Computed values

Compound, Case, Method, Remark, Smallest bonded O–Hf distance [angstrom], Maximum bond distance r_max(O–Hf) [angstrom], O(surface)-Ti(adsorbate) bond distance [angstrom]
"hydroxylated monoclinic HfO₂(-111) surface (2.3 terminal OH/nm², 2.3 bridging OH/nm²)", "surface O atom (bonded to 3 Hf, and to Ti of the adsorbate; 1.3 Å below the adsorbate-free surface's top heavy atom) beside the adsorbed product of the step O-Ti(OiPr)3* + H2O → O-Ti(OH)(OiPr)2* + iPrOH (earlier: Ti(OiPr)4 binds at O-H and loses OiPr as iPrOH), coverage 0.76 per nm²", r2SCAN+rVV10, the product may have lower forms, 2.19, 2.23, 2.05